First-principles data

- SiO2 in Pna21, uniaxial strain ∥ [001]: +2.4%: DFT (PBEsol) lattice constant a 5.065 Å, c lattice constant 5.151 Å, calculated density 2.178 g/cm³, average distance from each atom to its closest neighbor 1.629 Å, shortest center-to-vertex distance in the O coordination polyhedron 1.629 Å, longest O–X distance (X = first-shell neighbor) 1.632 Å [measured: unstrained SiO2 (amorphous, fused quartz): density 2.2 g/cm³ (298 K)]
- BiSbSeTe2, sheet, -1.5% uniaxial strain along the shortest lattice vector: DFT (PBEsol) lattice constant a 4.146 Å, lattice constant b 7.333 Å, average distance from each atom to its closest neighbor 2.970 Å, thickness between the outermost atoms 7.174 Å, shortest center-to-vertex distance in the Bi coordination polyhedron 3.029 Å, longest Bi–X distance (X = first-shell neighbor) 3.057 Å
- PbSrZrSnO6 in F-43m: rVV10 (remark: doubtful) hole eff. mass (directional harmonic avg.) 1.494 m_0
- Ag4AsI in I4/mmm: WC DOS within ~0.2 eV of E_F 0.373 states/eV per atom
- YGaAl2N4 in P-42m: DFT (PBEsol) elastic modulus C13 140.1 GPa, elastic modulus C33 221.7 GPa, elastic modulus C44 74.55 GPa, ν (Hill average) 0.341, longitudinal sound speed in the polycrystalline material 7.354 km s⁻¹, shear sound speed (polycrystalline) 3.611 km s⁻¹
- InGa2Al3Sb6 in Pm: HSE06@PBE computed minimum direct band gap 1.116 eV
- NbRu in P4/mmm: SevenNet-l3i5 (machine-learned potential) enthalpy of formation -0.18 eV/atom
- LiPd3 in Pm-3m, on the lattice of LiAu3: DFT (PBE) DOS within ~0.2 eV of E_F 1.186 states/eV per atom, average Fermi velocity 2.702 10⁵ m/s
- WReTe4 in P-6m2: PET-MAD-S 1.6 (machine-learned potential) (remark: doubtful: it includes the strain energy of another functional's geometry) enthalpy of formation 0.08 eV/atom
- NbMo2Se4 in C2/m: SevenNet-l3i5 (machine-learned potential) Hill shear modulus 26.98 GPa, VRH-averaged elastic modulus E 71.84 GPa, ν (Hill average) 0.332, longitudinal sound speed in the polycrystalline material 3.873 km s⁻¹, shear sound speed (polycrystalline) 1.944 km s⁻¹, θ_D from the mean sound velocity 239.3 K
- MnFePd6 in P4/mmm: DFT (PBEsol) DOS within ~0.2 eV of E_F 0.745 states/eV per atom, degree of spin polarisation around E_F -10.19 %, largest atomic spin magnetic moment 3.824 μ_B
- ordered Ga0.5Al0.5As0.5Sb0.5 in P3m1, at 1.5 GPa: PBEsol+D3(BJ) average volume per atom 24.4 Å³/atom
- VSnTe4 in P3m1: PBE+D3(BJ) total magnetic moment per atom 0.25 Bohr magnetons per atom
- MoS2, sheet: HSE06 hybrid DFT E_vac − E_CBM 3.99 eV
- thiospinel FeIn2S4, ferromagnetic configuration: DFT-LDA DOS within ~0.4 eV of E_F 0.376 states/eV per atom, degree of spin polarisation around E_F -93.88 %, largest atomic spin magnetic moment 3.340 μ_B
- AlB5P6 in P-62m, at 2 GPa: GFN1-xTB (tight binding) computed minimum direct band gap 0.323 eV